Compound, Space group, Case, Functional, Remark, Result
half-Heusler ZrCoBi, -, uniaxial strain ∥ [110]: -1%, r2SCAN, without LO-TO splitting, highest-frequency Γ mode without LO–TO splitting 223 cm⁻¹
monoclinic CdIn₂GeSbAs₃, Cm, -, LDA, -, E_f -0.1 eV atom⁻¹
Ti4IrPd, P4/mmm, -, PET-OMat-S (machine-learned potential), -, VRH shear modulus G 68.29 GPa; modulus of elasticity (Hill average) 178.1 GPa; C11 225.1 GPa; C12 130.4 GPa; C13 118.2 GPa; C33 189.1 GPa
In5N2PAs2, R3m, +0.8% biaxial strain in the (0001) plane, HISS, -, DOS within ~0.2 eV of EF 0.051 states/eV per atom; elastic strain energy 1.337 meV per atom; average of the two in-plane principal stresses (tension taken as positive) 1.235 GPa